transition-state theory on rev-vdW-DF2//r²SCAN+rVV10 gives tetrakis(dimethylamido)titanium adsorbed on a full inhibitor layer of acetylacetone (enol) (bound by Hacac → C5H7O2* + ½ H2; 2.5 per nm²), less one molecule per cell, on bare Ru(0001) (1.57 nm² cell) (remark: not checked against measurements; with estimated vibrations) an Ea(molecular desorption, 250 °C) in the Arrhenius rate law of 0.65 eV, a decadic logarithm of the molecular desorption rate constant in s⁻¹ at 150 °C of 11.0 and a decadic logarithm of the molecular desorption rate constant in s⁻¹ at 250 °C of 12.5.

LAK on r²SCAN geometries gives a Zn atom (bonded to 4 O at 1.84 to 2.08 Å) in low-density a-InGaZnO4 (ρ = 4.75 g/cm³) (quenched sample no. 1, free of defects) (remark: such values missed their lab check; a learned potential made the glass) a ⁶⁷Zn quadrupole coupling constant (C_Q) of 29.6 MHz.

HSE06 on r²SCAN geometries predicts that an H atom (neighbours Zn at 1.62 Å (which has 3 O), In at 2.04 Å (5 O); nearest O at 2.71 and 2.83 Å) at interstitial H (charge -1; as H on metal; nearest metals Zn at 1.6 Å, In at 2.0 Å, Zn at 3.0 Å, Ga at 3.1 Å and Zn at 3.2 Å) in a-In–Ga–Zn–O with cation ratio In:Ga:Zn = 5:1:6 (remark: such values missed their lab check, which had only other elements; a learned potential made the glass; usually not the lowest form at this charge) has a nuclear quadrupole coupling constant C_Q of ²H of 0.071 MHz and a η (EFG) of 0.14.

r²SCAN+rVV10 predicts that tBuNH2 adsorbed on bare TiN(100) (associative (non-dissociative) adsorption at 0.86 nm⁻²) has a surface deformation energy of 0.08 eV, an E_def(adsorbate) of 0.04 eV, an interaction energy between the distorted adsorbate and distorted surface of -1.33 eV and a nonlocal correlation contribution to the adsorption energy (dispersion) of -0.42 eV.

rev-vdW-DF2//r²SCAN+rVV10 gives the ligand transfer F* + AlCl(CH3)2 → CH3* + AlFCl(CH3), which hands CH3 to a top Si atom (originally bonded to 3 O and 1 F) on (101) surface of α-cristobalite SiO2 with 4.9 F/nm² (1.63 nm² surface cell) (remark: not checked against measurements) an adsorption energy of the unreacted molecule (negative = exothermic) of -0.45 eV, a net reaction energy including product desorption, relative to the separated reactants of -0.65 eV, a reaction energy from the separated reactants to the adsorbed products, before desorption of -1.15 eV and a reaction energy of the product desorption step of 0.50 eV.

ωB97M-V/SMD//B3LYP-D4 with no outer waters gives [Mo(OH)3(H2O)3]⁺ dissolved in water (distorted octahedral, triplet) a HOMO energy of -8.983 eV, a LUMO energy (may be a diffuse state) of 0.223 eV, a solvation free energy (continuum model) of -391.2 kJ/mol and a molecular dipole moment referenced to the center of mass of 11.06 D.

HSE06 on r²SCAN geometries predicts that an O atom (bonded to 1 Ga and 3 Zn; 2.71 Å from the defect) at interstitial H (charge -1; as a hydroxyl; nearest metals Zn at 2.5 Å, In at 2.5 Å, Zn at 2.6 Å, Zn at 2.6 Å and In at 2.7 Å) in a-In–Ga–Zn–O with cation ratio In:Ga:Zn = 1:1:4 (remark: such values missed their lab check; a learned potential made the glass; it may ionize in a larger cell; metals trap two of the electrons, and in HSE06 such forms are almost never as stable as charge +1; includes a lasting rearrangement of the glass) has a ¹⁷O quadrupolar coupling constant C_Q of 2.18 MHz.

r²SCAN+rVV10 gives the reaction Mo(CO)6 → Mo(CO)5* + CO* (dissociative adsorption) on clean (110) surface of W (1.13 nm² surface cell) (remark: not checked against measurements) a precursor-state adsorption energy before reaction (negative = bound) of -5.29 eV and a product energy referenced to the separated reactants of -5.99 eV.

DD-r²SCAN gives the Ir_In defect in bixbyite indium oxide (energetically preferred configuration in each charge state) (remark: not checked against measurements) a transition level ε(2+/1+) measured from the VBM of 1.52 eV, a pressure coefficient of the (+2/+1) charge transition level with respect to the valence band edge of -13 meV/GPa and a d(EC − ET)/dp, +2/+1 level of 48 meV/GPa.

HSE06+D3(BJ)//r²SCAN+rVV10 predicts that a 4-atom Ir cluster on bare β-Si3N4(0001) (lowest form found, unreacted with the surface) (remark: the same calculation in r2SCAN+rVV10 missed its lab check; the surface is metastable, as it has a lower form) has a binding energy per atom relative to isolated adatoms (positive = bound) of 0.17 eV, an average binding energy per atom of the supported cluster, free-atom reference (positive = bound) of 5.95 eV and a fragmentation energy into adsorbed clusters of 2 and 2 atoms of -0.53 eV.

r²SCAN+rVV10 on rev-vdW-DF2 geometries gives an ordered monolayer of the phosphonic acid C4H11O3P (R-PO(OH)2 → RPO3H* + H*, R = butyl, H* on a surface anion) on bare monoclinic HfO2(-111) (2.29 molecules per nm², 1 per cell) (remark: not checked against measurements; protons moved, so the layer isn't quite the equation's product) an energy of reaction per attached molecule starting from the unfunctionalised substrate and the gas (negative if downhill) of -4.29 eV.

PBE0-D4//rev-vdW-DF2 gives solid Ru(C5H4Me)(CO)2Cl (crystal of discrete molecules packed in P21/c, 4 f.u. in the primitive cell) (remark: the same calculation in rev-vdW-DF2 missed its lab check on differences between like compounds; melting and decomposition are ignored; this method overstates metal-organics' vapor pressures, on average over tenfold) a log10 of the vapor pressure in Pa at 25 °C of -0.7, a log10 of the vapor pressure in Pa at 50 °C of 0.5, a log10 of the vapor pressure in Pa at 100 °C of 2.5, a log10 of the vapor pressure in Pa at 150 °C of 4.0 and a temperature at which the vapour pressure of the solid reaches 1 Torr of 362 K.

rev-vdW-DF2//r²SCAN+rVV10 predicts that the reaction Si-H* + Hf(NMe2)4 → Si-Hf(NMe2)3* + HNMe2 (ligand exchange on a hydrogen-ended surface) on Si0.5Ge0.5 (100) (2x1, H termination, 1 H/dimer atom) (1.22 nm² surface cell) (remark: not checked against measurements; a lower path may exist; one random arrangement of the alloy) has an activation energy from the adsorbed state of 0.49 eV, a relative energy of the transition state (zero = separated reactants) of -0.13 eV, a reverse barrier from the adsorbed products of 0.24 eV and an energetic span δE, max(Ej − Ei) with state j after state i, desorption included of 0.49 eV.

ωB97M-V//ωB97X-D3(BJ) gives gaseous W(O)H (name: hydridooxotungsten) a contribution of tungsten 6s atomic orbitals to the molecular orbital holding the excess electron in the relaxed anion of 54 %, a contribution of tungsten 5d atomic orbitals to the molecular orbital holding the excess electron in the relaxed anion of 32 %, a residual weight of the relaxed anion's extra-electron orbital after projecting out the occupied free-atom shells of 9 % and a r_rms (added-electron orbital, anion at its optimized geometry) of 2.0 Å.

transition-state theory on r²SCAN+rVV10 gives the reaction C3H9OSi* + H2 → C3H10OSi + H* at a full inhibitor layer of chlorotrimethylsilane (bound by SiMe3Cl + H* → SiC3H9* + HCl; 2.7 per nm²) on amorphous Al2O3 surface bearing 7.2 OH groups per nm² (A = 1.11 nm², P = 10 Pa) (remark: this method missed its lab check on layers' densities and losses; one patch of a glass that a learned potential made; other bonds change too; the slab has a lower form) a log10 of the rate constant of the reverse reaction in s⁻¹ at 250 °C of 7.9, an Arrhenius activation energy of the gaseous product's desorption step, 250 °C of 1.14 eV, a log10 of the prefactor of desorption of the gaseous product in s⁻¹ at 250 °C of 18.4 and a log10[k_des(product) (s⁻¹)] at 250 °C of 7.4.

ωB97X-D3(BJ) predicts that gaseous TiCl2(NMe2) (name: dichloro(dimethylamido)titanium) has a charge on the Ti atom from Hirshfeld population analysis (HPA) of 0.48 e, a Hirshfeld net atomic charge on each chlorine of -0.22 e, a sum of Hirshfeld atomic charges in the dimethylamido ligand of -0.04 e, an unpaired spin population on titanium from Hirshfeld analysis of 1.00, a Hirshfeld atomic spin population of each Cl of 0.01 and a Hirshfeld spin population of the NMe2 group of -0.02.

PBEsol on HSE06 geometries predicts that the Mo_i defect in Si (silicon) (charge +1, spin 1/2, about C3v symmetry, nucleus: Si with 4 Si at 2.35 to 2.46 Å and 1 Mo at 2.72 Å, 2.72 Å from the atom with the most spin, mean of 3 alike) (remark: sensitive to the k-mesh) has an integrated spin magnetization in the atom's Voronoi volume of 0.035 electrons.

PBE0-D3(BJ)/SMD//B3LYP-D4 gives HF2⁻ attack on a Si(OH)2F-OSi(OH)3 cluster representing SiO2 with Si–O bond rupture in aqueous medium (associative pathway, 3 additional explicit waters, etchant concentration 1 mol/L) (remark: this method missed its lab check) an overall free-energy barrier ΔG‡ (25 °C, largest climb from the reactants or any earlier minimum) of 49.2 kJ/mol and a log10 k (Eyring, per bond, k in s⁻¹, 25 °C, 1 M etchant) of 4.2.

r²SCAN+rVV10//rev-vdW-DF2 predicts that CH3Br adsorbed on the silicon-terminated (021) face of the C49 polymorph of TiSi2 (a axis shortest, b axis longest) (remark: the same calculation in rev-vdW-DF2 missed its lab check) has an adsorption energy E_ads (negative = bound) of -0.38 eV and a formation energy relative to CH4(g), HBr(g) and H2(g) of 0.47 eV.

PBE0-D3(BJ)//ωB97X-D3(BJ) predicts that gaseous Ru(PF3)4 (name: tetrakis(trifluorophosphine)ruthenium) (remark: not checked against measurements) has an ionization energy without geometry relaxation of 8.46 eV, an adiabatic ionization energy of 7.43 eV, an EA_v of 1.87 eV, an adiabatic electron affinity (AEA) of 2.92 eV and a vertical electron detachment energy of the anion of 3.92 eV.

r²SCAN on r²SCAN+rVV10 geometries gives a surface O atom (bonded to 3 Ru; 1.2 Å below the surface's top heavy atom; one of 12 alike) of clean RuO2(110) surface a Q_Bader of O (ground state) of -0.87 e and an atoms-in-molecules (AIM) charge on O with the core vacancy present and its charge counted of -0.64 e.

HSE06 on r²SCAN+rVV10 geometries gives non-polar orthorhombic (Pbcn) HfO2 with Ce on 12.5% of the cation sites, with the dopants clustered on neighbouring sites (Hf28Ce4O64 periodic cell, no epitaxial constraint, relaxed lattice) (remark: not checked against measurements) an energy above the polar orthorhombic phase (Pca2_1) of 4.6 meV per formula unit.

LAK on r²SCAN geometries predicts that an O atom (bonded to 2 In and 2 Zn at 1.98 to 2.24 Å) in a-In–Ga–Zn–O with cation ratio In:Ga:Zn = 1:1:2 (quenched sample no. 6, free of defects) (remark: such values missed their lab check; a learned potential made the glass) has a ¹⁷O quadrupolar coupling constant C_Q of 3.55 MHz.

rev-vdW-DF2 gives the CCH2CH2CHCHCH2CHCH ring adsorbed on Rh(211) a q_ads (Bader) of -0.22 e, an adsorbate-induced work function change, one adsorbate per 1.07 nm² of -0.95 eV and a highest harmonic wavenumber of the adsorbate of 3024 cm-1.